First-principles data

Formula	Space group	measured	Theory	Result
Gd₂O₂Se₃	Fmm2, #42	-	r²SCAN	density 6.56 g/cm³; energy above competing phases 105 meV/atom; cohesive energy 5.33 eV/atom
HoOCl	P4/nmm, #129	-	r²SCAN	density 7.22 g/cm³; energy above competing phases 24 meV/atom
Ga₂Ir₂Ba	I4/mmm, #139	-	r²SCAN	density 10.68 g/cm³; cohesive energy 4.97 eV/atom; states at Fermi level 0.23 per eV per atom
PbAuCa	P6̄m2, #187	-	r²SCAN	density 9.72 g/cm³; energy above competing phases -21 meV/atom; cohesive energy 3.44 eV/atom; states at Fermi level 0.26 per eV per atom
IrLaSr	F4̄3m, #216	-	GGA-PBE	density 7.57 g/cm³; energy above competing phases 111 meV/atom; cohesive energy 4.75 eV/atom; states at Fermi level 0.55 per eV per atom
Rh₂BaB₂	I4/mmm, #139	-	GGA-PBEsol	density 7.14 g/cm³; states at Fermi level 0.24 per eV per atom
RhTbSb	Pnma, #62	-	r²SCAN	density 9.99 g/cm³; energy above competing phases -54 meV/atom; states at Fermi level 0.47 per eV per atom
scheelite-type ZrGeO₄	-	-	r²SCAN+rVV10	density 6.06 g/cm³; energy above competing phases -15 meV/atom; cohesive energy 6.45 eV/atom
ScNi2In	Fm-3m	-	r²SCAN	density 7.65 g/cm³; energy above competing phases 7 meV/atom; cohesive energy 4.39 eV/atom; states at Fermi level 0.58 per eV per atom
Mg₂P₃Cl	C2/c, #15	-	r²SCAN	density 2.18 g/cm³; energy above competing phases 90 meV/atom; cohesive energy 3.34 eV/atom
MoVAlO₇	P1̄, #2	-	r²SCAN	density 3.57 g/cm³; energy above competing phases -2 meV/atom; cohesive energy 5.92 eV/atom
OsCa₂H₆	P3̄m1, #164	-	r²SCAN	density 4.86 g/cm³; cohesive energy 3.48 eV/atom
PbPtK₂	P6₃/mmc, #194	-	r²SCAN+rVV10	density 6.92 g/cm³; cohesive energy 2.95 eV/atom; states at Fermi level 0.69 per eV per atom
Ni₃Si₅As	Imm2, #44	-	r²SCAN	density 5.28 g/cm³; energy above competing phases 111 meV/atom; cohesive energy 4.71 eV/atom; states at Fermi level 0.30 per eV per atom
Ga₂SbP	I4̄2d, #122	-	r²SCAN+rVV10	density 5.08 g/cm³; energy above competing phases 34 meV/atom; cohesive energy 3.43 eV/atom
AgNiSb₂	P3̄m1, #164	-	r²SCAN	density 8.27 g/cm³; cohesive energy 3.26 eV/atom; states at Fermi level 0.325 per eV per atom
InTi₃N	Pm3̄m, #221	density 6.15 g/cm³ (cubic, X-ray density)	GGA-PBE	density 6.11 g/cm³; energy above competing phases 9 meV/atom; cohesive energy 5.55 eV/atom; states at Fermi level 0.98 per eV per atom
NbTa₂Cl₇	I4/mmm, #139	-	r²SCAN+rVV10	density 4.86 g/cm³; energy above competing phases 42 meV/atom; cohesive energy 4.80 eV/atom
Ni₃₁Ge₅Si₇	P321, #150	-	GGA-PBEsol	density 8.44 g/cm³; states at Fermi level 0.64 per eV per atom
Sn₃Ni₁₂Sb₂	I4mm, #107	-	r²SCAN	density 9.25 g/cm³; energy above competing phases 24 meV/atom; cohesive energy 4.29 eV/atom; states at Fermi level 0.43 per eV per atom
GaIrBa₂	P2₁/m, #11	-	r²SCAN	density 6.73 g/cm³; energy above competing phases 60 meV/atom; cohesive energy 3.91 eV/atom; states at Fermi level 0.66 per eV per atom
NiNdSi₂	Cmcm, #63	-	r²SCAN	density 6.27 g/cm³; energy above competing phases -32 meV/atom; states at Fermi level 0.40 per eV per atom
CaCu2Si2	I4/mmm	-	r²SCAN	density 4.62 g/cm³; energy above competing phases -35 meV/atom; cohesive energy 4.27 eV/atom; states at Fermi level 0.29 per eV per atom
D022 Al₃Hf	-	-	GGA-PBE	density 6.21 g/cm³; energy above competing phases 9 meV/atom; cohesive energy 4.56 eV/atom; states at Fermi level 0.31 per eV per atom